With DFT-HSE06, we obtain for KAg3ZrSeS3 (R3m) (remark: doubtful: the cell and its end members may not have kept one structure) a mixing enthalpy with respect to P-43m KAg3ZrSe4 and P-43m KAg3ZrS4 of -2.439 meV per atom.